First-principles data

Calculations on In2Ni3Sb (Cmcm) with r2SCAN yield a shear modulus of 43 GPa and an elastic modulus (E) of 115 GPa.
With r2SCAN, we obtain for InAg2Te3 (Imm2) a shear modulus of 9 GPa and an elastic modulus (E) of 26 GPa.
With r2SCAN, we obtain for ReCuO4 (I-4) a shear modulus of 3 GPa and an elastic modulus (E) of 6 GPa.
With r2SCAN, we obtain for NaCuP2O6 (C2/c) a shear modulus of 29 GPa and an elastic modulus (E) of 73 GPa.
Calculations on Zn2CuNi2Si (P4/mmm) with r2SCAN yield a shear modulus of 47 GPa and an elastic modulus (E) of 130 GPa.
Calculations on MoVAlO7 (P-1) with r2SCAN yield a shear modulus of 33 GPa and an elastic modulus (E) of 90 GPa.
Calculations on NbLu3O7 (P1) with r2SCAN yield a shear modulus of 78 GPa and an elastic modulus (E) of 202 GPa.
Calculations on Ni2Sr2GeP (Cmc2_1) with r2SCAN yield a shear modulus of 33 GPa and an elastic modulus (E) of 87 GPa.
With r2SCAN, we obtain for RhLiSeS (R3m) a shear modulus of 21 GPa and an elastic modulus (E) of 55 GPa.
Calculations on AgMoO3 (R-3c) with r2SCAN yield a shear modulus of 75 GPa and an elastic modulus (E) of 199 GPa.
Calculations on Al2Sc2C3 (R-3m) with r2SCAN yield a shear modulus of 127 GPa and an elastic modulus (E) of 302 GPa.
Calculations on CrCoB (Pnma) with PBEsol yield a shear modulus of 169 GPa and an elastic modulus (E) of 431 GPa.
Calculations on Be2SbI (Pna2_1) with r2SCAN yield a shear modulus of 29 GPa and an elastic modulus (E) of 69 GPa.
With r²SCAN+rVV10, we obtain for ordered Mg0.5Hg0.5Se (Pmn2_1) a shear modulus of 15 GPa and an elastic modulus (E) of 40 GPa.
With r²SCAN+rVV10, we obtain for Mg2CdTe3 (P42/mmc) a shear modulus of 7 GPa and an elastic modulus (E) of 19 GPa.
With r2SCAN, we obtain for BiTlS2 (P6_3/mmc) a shear modulus of 22 GPa and an elastic modulus (E) of 58 GPa.